DFT results

Ta-doped α-Ga₂O₃ (R-3c) with 6.25% of the Ga sites substituted (2.6×10²¹ cm⁻³), periodic array of neutral dopants, at the undoped r2SCAN lattice, no spin-orbit coupling | LAK on r2SCAN geometries (remark: not checked against measurements; dopant states pin the Fermi level, so the carrier count is an estimate) | ΔEV on doping (host-core aligned) -0.099 eV | fraction of spectral weight preserved at the valence band edge 94 % | Ta contribution to the valence band maximum 0.2 % | VBM exchange splitting ΔEex (minority − majority) 0.013 eV | EC(doped) − EC(undoped) with the host cores aligned 0.158 eV | spectral weight PKm(k) of the conduction band edge state 96 %
hexagonal lanthanum oxide, substitutional Sn on the La site (Sn_{La}), net spin 0 μB at charge +1 and 1 μB at charge 0, in a metastable form at charge +1 | r2SCAN + one-dimensional multiphonon theory with HSE06 coupling (remark: one charge is never the lowest (negative U); the host also self-traps holes; such values missed their lab check badly, and real capture can be far faster) | direct multiphonon-emission cross section for valence-band hole capture at room temperature, q = 0 3.5e-17 cm²
bare Al(111), O atom (in C11H10Co2O5; bonded to C; one of 5 alike) of the adsorbed product of the step CCTBA → CO* + C11H10Co2O5* (CCTBA dissociates at its Co-C bond), coverage 0.91 per nm² | r2SCAN ΔSCF on r2SCAN+rVV10 geometries (remark: its lab check passed, but had no case like this; the product may have lower forms) | O 1s core-level binding energy (CLBE, Fermi-level reference, aligned to one measured peak) 532.94 eV
the reaction N2* → 2 N* on Al-terminated D023-ZrAl3(110) | harmonic transition-state theory on rev-vdW-DF2 (remark: this method missed its lab check on barriers) | log10(k1/s⁻¹), forward step, T = 200 °C 10.2 | log10(k1/s⁻¹), forward step, T = 300 °C 10.7 | log10(k1/s⁻¹), forward step, T = 400 °C 11.1 | log10 of the reverse rate constant in s⁻¹ at 300 °C, per site at unit coverages -8.0 | log10 of the reactive sticking probability at 300 °C -0.1
AlHI(ads) → AlI(ads) + H(ads) on Al-terminated NiAl(100) | r2SCAN+rVV10//rev-vdW-DF2 (remark: this method puts whole depositions too far uphill) | reaction energy with each species adsorbed separately -0.28 eV
tetragonal strontium titanate, substitutional Co on the Ti site (Co_{Ti}), charge 0, spin 1/2, about C1 symmetry, nucleus: Ti with 6 O at 1.89 to 2.04 Å, 3.89 Å from the atom with the most spin | HSE06 (remark: hardly checked against measurements for such a metal; some of the distortion may be the host's own) | ⁴⁷Ti principal hyperfine coupling constant (smallest in magnitude) 1.16 MHz | principal value of A(⁴⁷Ti) with the second-largest magnitude 1.18 MHz | ⁴⁷Ti hyperfine matrix eigenvalue with the largest absolute value 2.27 MHz | core spin-polarisation contribution to the ⁴⁷Ti Fermi contact term -0.02 MHz
a-In-Ga-O (cation ratio In:Ga = 1:5), O atom (bonded to 4 Ga; to 3 Ga without the defect; 4.00 Å from the defect) at an O vacancy with one H 3.2 Å away (charge -1; as H on metal; the missing O was bonded to 3 Ga; the metals nearest to the vacant site are Ga at 1.6 Å, In at 1.8 Å, Ga at 2.1 Å, Ga at 3.1 Å and Ga at 3.4 Å) | HSE06 on r2SCAN geometries (remark: such values missed their lab check; a learned potential made the glass; metals trap two of the electrons, and in HSE06 such forms are almost never as stable as charge +1; the sign means little, as η is near 1) | ¹⁷O C_Q 1.52 MHz
hafnium-doped cubic SrTiO₃ (space group Pm-3m), 12.5% Ti-site substitution, 2.1×10²¹ cm⁻³, periodic array of neutral dopants, at the undoped r2SCAN lattice, no spin-orbit coupling | TASK on r2SCAN geometries (remark: the same calculation in HSE06 missed its lab check; forms that distort the whole host were lower) | calculated Eg(doped) − Eg(undoped), taken between host-like band edges 0.105 eV
bare Cu(111) surface, Cl atom (bonded to C, and to Cu of the surface) of intact adsorbed CH3Cl, coverage 1.14 per nm² | PBEsol ΔSCF on r2SCAN+rVV10 geometries | Cl 2p3/2 core-level binding energy (CLBE, Fermi-level reference, aligned to one measured peak) 200.06 eV
Al_Si near the interface of SiO₂ with the polar (0001) and (000-1) faces of 4H-SiC, 1.4 Å into the 4H-SiC from interface 2, the C face, (000-1), of 4H-SiC against SiO2, at a site bonded to 4 C | HSE06 (remark: one site in one model; includes a wider rearrangement of the stack; this method missed its lab check) | effective correlation energy U for defect charge q = 0 1.78 eV
an O vacancy near the interface of Al2O3 on Ga-terminated GaAs(001), 0.1 Å into the amorphous Al2O3 from interface 2, the lower cation-terminated (001) face of GaAs against Al2O3, at a site bonded to 1 Al + 2 Ga | HSE06 (remark: one site in one model) | total spin magnetic moment (q = 0) 0.00 Bohr magnetons | d_min(Ga–Ga) across the vacancy, q = 0 2.59 Å
the gas-phase protolysis Mo(CH3O)2Cl3 + CH3OH → Mo(CH3O)3Cl2 + HCl | ωB97X-D3(BJ) | molar reaction entropy ΔrS at T = 298 K and p = 1 bar -21.4 J/(mol K) | ΔZPE of reaction -9.9 kJ mol⁻¹
otherwise clean InP(110), reaction C2H5* + H* → C2H6(g) (recombinative desorption) at two bonded surface atoms (In-C2H5 and P-H), 1.47 nm² cell | r2SCAN+rVV10 | E_ZPE(TS) − E_ZPE(initial state) -0.09 eV | ZPE(separated products) − ZPE(initial state) 0.06 eV
hydroxyl-covered monoclinic HfO₂(001) with a bridging OH density of 7.6 × 10¹⁴ cm⁻², surface O atom (bonded to 2 Hf, and to Hf of the adsorbate; 0.3 Å below the adsorbate-free surface's top heavy atom) beside intact adsorbed HfCl4, coverage 0.95 per nm² | r2SCAN on r2SCAN+rVV10 geometries (remark: partly dissociated, with a bond stretched by over 18%) | Q_Bader of O (ground state) -1.28 e | Bader charge of O with the core hole (hole charge included) -0.78 e
polar orthorhombic HfO₂ (space group 29) with cation-site Gd at 6.25% and compensating O vacancies on 1.56% of the O sublattice, (001) film at -1% biaxial strain, one quasi-random Hf30Gd2O63 cell, lowest unconstrained path found for polarization reversal in 32 formula units | LDA (remark: not checked against measurements; the path passes a structure below both polar states) | energy barrier for polarization reversal 33.0 meV per formula unit
amorphous Al2O3 on amorphous In3GaZn2O8, O atom (bonded to 2 Zn at 1.92 to 2.20 Å and 2 In at 2.19 Å; 2.5 Å from the defect's centre; 3.2 Å into the amorphous In3GaZn2O8 from the interface) at an O vacancy (charge +2; 5.2 Å into the amorphous In3GaZn2O8 from the interface) in a stack | PBEsol ΔSCF on HSE06 geometries (remark: atoms' shifts narrowly missed their lab check; one small model of the interface; includes a wider rearrangement of the stack) | ΔBE(O 1s) vs. the interior mean of defect-free amorphous In₃GaZn₂O₈ 0.46 eV | initial-state (IS) core-level shift ΔEIS of O 1s, with the mean binding energy inside the defect-free amorphous In₃GaZn₂O₈ taken as zero 0.58 eV | final-state term in ΔEB(O 1s), taking the interior mean of the defect-free amorphous In₃GaZn₂O₈ as zero -0.12 eV